Calculated properties

r2SCAN predicts that NbCaSbO6 (Cm) has a frequency of the highest optical mode at Γ in the computed cell of 853.9 1/cm and a mixing enthalpy with respect to C2/m CaNb2O6 and C2/m CaSb2O6 of 20.73 meV atom⁻¹.
WC gives TaNi2Si2 (I4/mmm) (at 10 GPa) an average volume per atom of 12.2 Å³ per atom.